First-principles data

With hybrid DFT (HSE06), we obtain for the vacancy–Mg complex (v_N–Mg_Ga) in hexagonal GaN (charge +1, spin 1/2, about Cs symmetry, nucleus: Ga with 4 N at 1.93 to 2.00 Å, 5.29 Å from the atom with the most spin, mean of 2 alike) (remark: this charge is never the stable one; rough, as it's sensitive to the k-mesh; the isotropic part lacks core polarization) a ⁶⁹Ga A-tensor eigenvalue of least magnitude of 14.6 MHz, a middle principal value of A(⁶⁹Ga) by magnitude of 14.8 MHz and a principal value of A(⁶⁹Ga) with the greatest magnitude of 19.4 MHz.
Calculations on the C–C complex (C_O–C_O) in beta-Ga2O3 [C2/m] (charge -1, spin 1/2, on the O site with 3 Ga at a mean 1.87 Å and the O site with 3 Ga at a mean 1.87 Å, about C2h symmetry, nucleus: Ga with 5 O at 1.96 to 2.25 Å and 1 C at 1.99 Å, 1.99 Å from the atom with the most spin, mean of 2 alike) with hybrid DFT (HSE06) (remark: the isotropic part lacks core polarization) yield a ⁶⁹Ga A-tensor eigenvalue of least magnitude of -84.5 MHz, a middle principal value of A(⁶⁹Ga) by magnitude of -89.1 MHz and a principal value of A(⁶⁹Ga) with the greatest magnitude of -89.5 MHz.